Simulation summary

compound & symmetry & method & resistivity times mean free path along worst axis [×10⁻¹⁶ Ω m²] \\
\hline
Ca3LaPd8 & R3m & r2SCAN meta-GGA & 21.4 \\